AsBr6KLi2 (R-3); DFT-PBEsol; Debye temperature derived from elastic moduli: 159.6 K
orthorhombic MoAl$_2$Cu (Pmmm, No. 47); DFT-r2SCAN; mean atomic volume: 14.1 Å^3/atom
trigonal WSSe (P3m1, No. 156); r²SCAN+D3(BJ); lowest ω$_{opt}$(Γ) (< 0 if imaginary): 16.25 cm^-1
cubic VPtGa (F$\bar{4}$3m, No. 216); PET-OMAD-S (machine-learned potential); bulk modulus B: 168 GPa
orthorhombic Cd$_2$MgS$_2$Te (Imm2, No. 44); mBEEF; calculated energy gap: 1.87 eV
CuAl2-type FeGe$_2$; DFT-r2SCAN (remark: without LO-TO splitting); highest phonon wavenumber at q = 0 (without LO–TO splitting): 308 cm^-1
Ba2PtGa (R3m); DFT-HSE06; formation energy: -0.70 eV/atom
monoclinic LiAlTe$_2$O$_8$ (C2/m, No. 12); DFT-PBEsol; mean atomic volume: 12.6 Å^3/atom
trigonal In$_2$GaN$_2$As (P3m1, No. 156); PET-OMAD-S (machine-learned potential); stiffness matrix element C44: 25.97 GPa; Poisson's ratio ν$_H$ in the Hill approximation: 0.378; estimated Vickers hardness (empirical correlation): 3.639 GPa; aggregate compressional wave velocity V$_P$: 4.390 km/s; polycrystalline shear wave velocity: 1.948 km/s; Debye temperature derived from elastic moduli: 251.9 K
triclinic ordered HgI$_2$Br$_{0.5}$Cl$_{0.5}$ (P1, No. 1); DFT (LDA); electron effective mass: 0.43 m_e
trigonal RbAu$_3$S$_2$ (P$\bar{3}$m1, No. 164); DFT-HSE06 (remark: doubtful: two programs disagree under PBEsol); average distance from the S site to its 3 nearest neighbors: 2.324 angstrom
β-MoB (Cmcm), -0.8% biaxial strain in the (001) plane; DFT-HSE06; calculated energy gap: 0.00 eV; vs experiment: unstrained MoB (β, Cmcm): band gap = 0 eV (metallic, no gap)
rhombohedral Rh (R$\bar{3}$m, No. 166); PET-OMAD-S (machine-learned potential) (remark: without LO-TO splitting); highest phonon wavenumber at q = 0 (without LO–TO splitting): 221 cm^-1
LaAlF6 (Fm-3m); DD-RSH-CAM; calculated lowest direct band-gap energy E$_{dir}$: 14.08 eV
rhombohedral Ba$_3$NiO$_4$ (R$\bar{3}$c, No. 167); HSEsol; maximum spin magnetic moment on a single atom: 1.478 μ_B
AlB2N3 (Imm2), -1% biaxial strain in the (010) plane; HSE06+BSE; 589 nm refractive index with excitonic contributions included: 2.193